Calculations on a pair made of an Al-for-Si substitution and an Al-for-Si substitution (Al_Si–Al_Si) in Si2N2O (disilicon dinitride oxide) (space group Cmc21) (charge +1, spin 3/2, about C1 symmetry, nucleus: Si with 1 O at 1.61 Å and 3 N at 1.71 to 1.74 Å, 1.74 Å from the atom with the most spin, mean of 2 alike) with HSE06 hybrid DFT (remark: the isotropic part lacks core polarization) yield a ²⁹Si principal hyperfine coupling constant (smallest in magnitude) of 8.74 MHz, a ²⁹Si A-tensor principal component of second-largest magnitude of 9.17 MHz and a ²⁹Si HF tensor principal value A_ii (largest in magnitude) of 9.61 MHz.

Calculations on Ru at an interstitial site (Ru_i) in 4H-silicon carbide (4H polytype, charge -1, spin 1/2, about C1 symmetry, nucleus: Si with 4 C at 1.86 to 2.01 Å and 1 Ru at 2.28 Å, 2.28 Å from the atom with the most spin) with HSE06 hybrid DFT (remark: the isotropic part lacks core polarization) yield a ²⁹Si principal hyperfine coupling constant (smallest in magnitude) of 13.7 MHz, a ²⁹Si A-tensor principal component of second-largest magnitude of 15.4 MHz and a ²⁹Si HF tensor principal value A_ii (largest in magnitude) of 16.3 MHz.

With HSE06 hybrid DFT, we obtain for a pair made of a Cl-for-O substitution and a Si-for-Zr substitution (Cl_O–Si_Zr) in monoclinic zirconia (charge 0, spin 1/2, on the O site with 3 Zr at a mean 2.09 Å, about C1 symmetry, nucleus: Si with 5 O at 1.72 to 1.86 Å and 1 Cl at 2.35 Å, part of the defect, 4.67 Å from the atom with the most spin) (remark: this charge is never the stable one; the isotropic part lacks core polarization) a ²⁹Si principal hyperfine coupling constant (smallest in magnitude) of -0.07 MHz, a ²⁹Si A-tensor principal component of second-largest magnitude of -0.09 MHz and a ²⁹Si HF tensor principal value A_ii (largest in magnitude) of -0.30 MHz.

Calculations on Tc on Si's site in beta-Si3N4 (space group P63/m) (charge +1, spin 1, about Cs symmetry, nucleus: Si with 4 N at 1.72 to 1.76 Å, 3.23 Å from the atom with the most spin, mean of 2 alike) with HSE06 hybrid DFT (remark: the isotropic part lacks core polarization) yield a ²⁹Si principal hyperfine coupling constant (smallest in magnitude) of -8.38 MHz, a ²⁹Si A-tensor principal component of second-largest magnitude of -8.53 MHz and a ²⁹Si HF tensor principal value A_ii (largest in magnitude) of -12.0 MHz.

Calculations on a pair made of a N-for-O substitution and a N-for-O substitution (N_O–N_O) in zircon-type ZrSiO4 (charge -1, spin 1/2, about C1 symmetry, nucleus: Si with 3 O at 1.62 to 1.63 Å and 1 N at 1.71 Å, 1.71 Å from the atom with the most spin) with HSE06 hybrid DFT (remark: this charge is never the stable one; the isotropic part lacks core polarization) yield a ²⁹Si principal hyperfine coupling constant (smallest in magnitude) of 29.5 MHz, a ²⁹Si A-tensor principal component of second-largest magnitude of 31.0 MHz and a ²⁹Si HF tensor principal value A_ii (largest in magnitude) of 33.5 MHz.

With HSE06 hybrid DFT, we obtain for a pair made of substitutional Sn and Cu at an interstitial site (Sn_Si–Cu_i) in diamond cubic silicon (space group Fd-3m) (charge 0, spin 1/2, about C2v symmetry, nucleus: Si with 4 Si at 2.36 to 2.39 Å and 1 Cu at 2.44 Å, 2.44 Å from the atom with the most spin, mean of 2 alike) (remark: probably depends on the cell's size; the isotropic part lacks core polarization) a ²⁹Si principal hyperfine coupling constant (smallest in magnitude) of -23.5 MHz, a ²⁹Si A-tensor principal component of second-largest magnitude of -24.6 MHz and a ²⁹Si HF tensor principal value A_ii (largest in magnitude) of -24.6 MHz.

Calculations on a Pd-for-Si substitution (Pd_Si) in zinc blende Si0.5Ge0.5 (an ordered alloy, charge -1, spin 1/2, about C1 symmetry, nucleus: Si with 4 Ge at 2.39 to 2.41 Å, 3.91 Å from the atom with the most spin) with HSE06 hybrid DFT (remark: not the lowest state that a search found; the ground state is unsure; sensitive to the k-mesh; rough, as it's sensitive to the k-mesh; the isotropic part lacks core polarization) yield a ²⁹Si principal hyperfine coupling constant (smallest in magnitude) of -22.5 MHz, a ²⁹Si A-tensor principal component of second-largest magnitude of -23.2 MHz and a ²⁹Si HF tensor principal value A_ii (largest in magnitude) of -32.6 MHz.

With HSE06 hybrid DFT, we obtain for Si on Hf's site next to Y on Hf's site in HfO2 (space group Pca21) (charge 0, spin 1/2, about C1 symmetry, nucleus: Si with 4 O at 1.67 to 1.71 Å, part of the defect, 2.77 Å from the atom with the most spin) (remark: a lower, rearranged state exists; the electron may be partly the host's own; the isotropic part lacks core polarization) a ²⁹Si principal hyperfine coupling constant (smallest in magnitude) of 1.41 MHz, a ²⁹Si A-tensor principal component of second-largest magnitude of 2.53 MHz and a ²⁹Si HF tensor principal value A_ii (largest in magnitude) of 2.57 MHz.

With HSE06 hybrid DFT, we obtain for As on Si's site next to Sn on Si's site in α-quartz SiO2 (space group P3221) (charge 0, spin 1/2, about C1 symmetry, nucleus: Si with 4 O at 1.60 to 1.63 Å, 3.18 Å from the atom with the most spin) (remark: this charge is never the stable one; the isotropic part lacks core polarization) a ²⁹Si principal hyperfine coupling constant (smallest in magnitude) of -3.81 MHz, a ²⁹Si A-tensor principal component of second-largest magnitude of -4.22 MHz and a ²⁹Si HF tensor principal value A_ii (largest in magnitude) of -10.6 MHz.

With HSE06 hybrid DFT, we obtain for a pair made of a Si-for-Al substitution and an Al monovacancy (Si_Al–V_Al) in wurtzite aluminum nitride (space group P63mc) (charge +1, spin 3/2, about C1 symmetry, nucleus: Si with 4 N at 1.70 to 1.79 Å, part of the defect, 5.02 Å from the atom with the most spin) (remark: the ground state is unsure; the isotropic part lacks core polarization) a ²⁹Si principal hyperfine coupling constant (smallest in magnitude) of 2.20 MHz, a ²⁹Si A-tensor principal component of second-largest magnitude of 2.68 MHz and a ²⁹Si HF tensor principal value A_ii (largest in magnitude) of 2.71 MHz.